DFT results

compound & method & remark & segregation energy from its most stable site in bulk Cu (negative if bound) [eV] \\
\hline
Mn migration along the Σ5 (210)[001] symmetric tilt grain boundary in fcc Cu & RPBE & the same calculation in r2SCAN missed its lab check & -0.18 \\